## tetragonal Co₃Ir₄Al (space group P4/mmm)
r²SCAN results
shear modulus: 120 GPa
Young's modulus: 310 GPa

## orthorhombic SrAgAsO₄ (space group Cmcm)
r²SCAN results
shear modulus: 25 GPa
Young's modulus: 69 GPa

## La₃Al₅O₁₂ garnet
r²SCAN results
energy of formation: -3.47 eV per atom

## Ti3CrC4 (space group P63/mmc), (10-10) surface
r²SCAN results
work function: 4.12 eV

## triclinic Ca₃YbLu₂Nb₂O₁₂ (space group P1)
r²SCAN results
bulk modulus: 160 GPa

## orthorhombic Pd₁₆Se₃ (space group C222)
r²SCAN results
remark: the magnetic order is undecided
net moment: 0.14 μB per atom

## orthorhombic Mg₅Cr₇O₁₆ (space group C222₁), element: O, u: Cr 3
r2SCAN+U with 3 eV on Cr results
energy of a vacancy of O in a face: 2.12 eV

## Ac3Ru4Ge13 (space group Pm-3n), (100) surface, another cut
r²SCAN results
surface energy: 0.94 J/m²

## cubic Mg₂RuH₆ (space group Fm3̄m)
r2SCAN+rVV10 results
density: 3.62 g/cm³
energy above competing phases: -103 meV/atom
cohesive energy: 3.11 eV/atom

## ZnBePN3 (space group Pna21)
r²SCAN results
volume: 9.1 Å³ per atom

## KBa2ReO6 (space group P21/c)
r²SCAN results
density: 6.07 g/cm³
energy above competing phases: -28 meV/atom
cohesive energy: 5.43 eV/atom

## monoclinic WMoO₆ (space group P2₁)
r²SCAN results
density: 5.84 g/cm³
energy above competing phases: 1 meV/atom
cohesive energy: 6.02 eV/atom